Calculated properties

HSE06 on r2SCAN geometries run on an extra Co atom in amorphous SiO2, charge -1, Fermi level at mid-gap, mean over cells' lowest sites (remark: not checked against measurements; a learned potential made the glass) finished: formation energy with μ_Co set to the energy of an isolated Co atom = 1.33 eV
HSE06 on r2SCAN geometries run on Y atom dissolved interstitially in amorphous Si3N4, charge +1, Fermi level at mid-gap, mean over cells' lowest sites (remark: not checked against measurements; a learned potential made the glass; the guest binds to a flaw of the glass in some cells; the glass settled further in some cells) finished: formation energy with μ_Y set to the energy of an isolated Y atom = -5.77 eV
r2SCAN run on Cu atom dissolved interstitially in amorphous La2O3, charge +2, Fermi level at mid-gap, mean over cells' lowest sites (remark: not checked against measurements; a learned potential made the glass; the glass settled further in some cells) finished: dissolution energy relative to bulk Cu = 1.55 eV, formation energy with μ_Cu set to the energy of an isolated Cu atom = -2.34 eV
PBEsol on r2SCAN geometries run on an extra Rb atom in hydrogenated amorphous silicon nitride (SiN:H) with 20% H, charge +1, Fermi level at mid-gap, mean over cells' lowest sites (remark: not checked against measurements; the glass is a bond-switching model; the guest binds to a flaw of the glass in some cells) finished: dissolution energy relative to bulk Rb = -0.93 eV, formation energy with μ_Rb set to the energy of an isolated Rb atom = -1.76 eV